DFT results

formula; symmetry; system; functional; result
Sn3Pt2MgSr2; Cm; substitutional Cd impurity at the Sn site (Cd_Sn) (site 3 of 3), substitution level 1/12; PBEsol; electronic DOS in a window of about ±0.4 eV centered on the Fermi energy 0.414 states/eV per atom
BiZrHf; I4mm; (110) slab, 10.6 Å thick layer; r2SCAN; "mean distance to the closest neighbouring atom 3.005 angstrom; film thickness measured between the outermost atomic centers 8.655 angstrom; minimum atomic pair distance r_min 2.959 angstrom"